With r2SCAN ΔSCF on r2SCAN+rVV10 geometries, we obtain for a Cl atom (bonded to Si, and to Al of the surface; Cl-Si 2.09 Å, Cl-surface Al 2.38 Å) of intact adsorbed SiCl4 on F/AlN(0001) at θ = 0.75 F per surface Al (θ = 1.00 nm⁻²) (remark: not checked against measurements; the slab has an unscreened polarization field; at best metastable, as a reacted form is lower; a bond of the surface opens) a Cl 2p3/2 binding energy shift relative to Cl bonded to Si in gas-phase SiCl4 of 0.34 eV, a Cl 2p3/2 BE shift, initial-state part (reference: Cl bonded to Si in gas-phase SiCl4) of 1.93 eV and a final-state contribution to the Cl 2p3/2 core-level shift relative to Cl bonded to Si in gas-phase SiCl4 of -1.59 eV.
Calculations on a surface Si atom (bonded to 3 Si, and to Ru of the adsorbate; 2.6 Å below the adsorbate-free surface's top heavy atom) beside reacted RuO4 (split into O2Ru (on Si) and 2 × O (on Si)) on Si(100)-(2×1):F with F–Si–Si–F dimers (θ = 0.85 nm⁻²) with r2SCAN ΔSCF on r2SCAN+rVV10 geometries (remark: its lab check passed, but had no case like this; other products may be lower) yield a binding energy E_b of the silicon 2p3/2 level with respect to the vacuum level of the surface without adsorbates (calibrated to one measured line) of 105.65 eV, a Si 2p3/2 chemical shift referenced to the substrate's own Si 2p3/2 line of 0.11 eV, an initial-state Si 2p3/2 chemical shift referenced to the substrate signal of 0.10 eV and a final-state term of ΔE_B(Si 2p3/2) relative to the substrate peak of 0.01 eV.
With r2SCAN-D4//ωB97X-D3(BJ), we obtain for an intermediate of the gas-phase reaction Hf(CH3O)3Cp + Si(OH)3(Si(OH)3) → Hf(Si(OH)3)(CH3O)2Cp + Si(OH)3(OCH3) (singlet, whose only reacting bonds are the old Hf-O and the new Si-O; second reactant: a molecular model of an oxygen vacancy, which is an Si-Si bond; surface modeled: silica) (remark: not checked against measurements) a 298 K enthalpy referenced to the isolated reactants of -33.7 kJ/mol.
With HSE06-D3(BJ)//r2SCAN+rVV10 with a ωB97M-V cluster correction, we obtain for the etch step (*O)SnF3 + H2O(g) → *OH + SnF3(OH)(g) (H2O breaking the last Sn-O back bond; once the site has reacted with 2 HF; Sn in place of the reacting Si atom; the site also has a dative bond to *OH) on (101) surface of α-cristobalite SiO2 with a single-silanol density of 4.9 nm⁻² (in-plane cell area of 1.63 nm²) (remark: not checked against measurements) an energy change on adsorption of the intact reactant (negative if bound) of -0.91 eV.
Calculations on Re_Si in zinc blende SiGe (an ordered alloy, charge +1, spin 1, about Td symmetry, nucleus: Si with 4 Ge at 2.40 Å, 7.85 Å from the atom with the most spin, mean of 12 alike) with r2SCAN on HSE06 geometries yield an integrated spin magnetization in the atom's Voronoi volume of 0.002 electrons.
With rev-vdW-DF2, we obtain for CH2 adsorbed on the (111) face of iridium after preadsorption of 1.9 C5H4CH3 groups per nm² (A = 1.61 nm²) (remark: this method missed its lab check on clean surfaces; an adsorbed state may be short-lived; the clean surface's cell may differ in width) an adsorption energy relative to that on the clean surface (positive = destabilized) of 0.11 eV.
Calculations on the Ta_Sn–N_O pair in cassiterite (SnO2) (global-minimum configuration found for each charge state) with DD-r2SCAN (remark: not checked against measurements) yield an Ω_rel at q = 0 of 0.3 Å3, a slope of the defect formation energy versus biaxial strain in the (001) plane (tensile positive) for charge state 0 of -16 meV/% and a formation energy change per unit tensile strain under [100] uniaxial stress, defect charge 0 of -3 meV/%.
With DFT (r2SCAN), we obtain for the V_Zn–Al_Ga pair in InGaZnO4 (P2/m) (cation-ordered cell, M = 1 μB at charge -1, M = 0 μB at charge -2) (remark: one charge is never the lowest (negative U); from an extrapolated curve; such barriers missed their lab check, and real ones can be far lower) a ΔE_b for e⁻ capture (Marcus), initial charge state -1 of 0.52 eV, a classical hole-capture energy barrier from the crossing of the configuration-coordinate curves, initial charge -2 of 0.02 eV and a Marcus-theory energy barrier to hole capture, initial charge -2 of 0.01 eV.
Calculations on perovskite SrZrO3 with 2 Nd substituting for Sr and 1 Sr vacancy per 8 formula units (most stable configuration found, stress-free, Pm symmetry, pseudocubic setting (a ≤ b ≤ c)) with DFT-PBEsol (remark: the same calculation in r2SCAN+rVV10 missed its lab check; the cell is polar, so this may be a frozen ferroelectric's response) yield a soft-mode wavenumber along a of 89 cm-1, a soft-mode frequency (E ∥ b) of 113 cm-1, a frequency of the soft mode polarized along c of 191 cm-1, a proportion of the ionic dielectric response along a arising from the soft phonon of 0.17, a fractional soft-mode contribution to ε_ion along b of 0.10 and a relative contribution of the soft mode to the lattice dielectric constant along c of 0.14.
Calculations on the elementary step Si2H6* → SiH3SiH2* + H* on Si-covered Mo(321) with 5.4 preadsorbed Si atoms per nm² (A = 1.11 nm²) with optB88-vdW//rev-vdW-DF2 (remark: the same calculation in rev-vdW-DF2 missed its lab check on clean surfaces' barriers; an adsorbate has partly split; it may split as it lands) yield a forward activation barrier from the adsorbed reactant of 0.18 eV.
Calculations on low-k OSG Si-C scission by F⁻(aq) with NH4⁺(aq) (cluster model Si(OH)2F-CH3) (extra explicit H2O: 3, etchant: 1 mol/L, preassociated, mechanism: associative) with DLPNO-CCSD(T)/CBS//B3LYP-D4 plus ωB97M-V/SMD solvation (remark: this method missed its lab check; the change with temperature is unreliable) yield a lg(k/s⁻¹) per bond from Eyring theory at 80 °C and c(preassociated etchant) = 1 mol/L of -14.4.
With HSE06-D3(BJ)//r2SCAN+rVV10, we obtain for the reaction Hf* + F* + Hacac(g) → Hf(acac)* + HF(g) at a top Hf atom (originally bonded to 6 F) on amorphous HfOF2 (1.39 nm² cell) (remark: not checked against measurements; one site of one small amorphous model) a reaction energy of the ligand's uptake of -0.66 eV.